First-principles data

When monoclinic Ba$_{3}$Sr$_{2}$Si$_{2}$N$_{6}$ (space group C2/c, #15) (600 K) is calculated with r²SCAN, the κ$_{L}$ along a in a single 100 nm grain is 1.2 W/mK, the phonon thermal conductivity in the b direction inside one 100 nm grain is 0.99 W/mK and the intragrain lattice thermal conductivity along c for a grain size of 100 nm is 1.1 W/mK.

When LiSm2OsO6 (space group P21/c) (at 600 K) is calculated with r²SCAN, the κ$_{L}$ along a in a single 100 nm grain is 1.7 W/mK, the phonon thermal conductivity in the b direction inside one 100 nm grain is 1.6 W/mK and the intragrain lattice thermal conductivity along c for a grain size of 100 nm is 1.7 W/mK.

We ran r²SCAN on monoclinic Cu$_{8}$O$_{7}$ (space group Cm, #8) (300 K) and found that its κ$_{L}$ along a in a single 100 nm grain is 4.9 W/mK, its phonon thermal conductivity in the b direction inside one 100 nm grain is 8.5 W/mK and its intragrain lattice thermal conductivity along c for a grain size of 100 nm is 4.5 W/mK.

We ran r²SCAN on tetragonal ZrSnO$_{4}$ (space group I$\bar{4}$m2, #119) (300 K) and found that its κ$_{L}$ along a in a single 100 nm grain is 15 W/mK, its phonon thermal conductivity in the b direction inside one 100 nm grain is 15 W/mK and its intragrain lattice thermal conductivity along c for a grain size of 100 nm is 7.0 W/mK.